compound & space group & functional & hole mass (harmonic mean over directions) [m_e] \\
\hline
LiAuH$_2$ & R$\bar{3}$m & PBEsol & 0.100 \\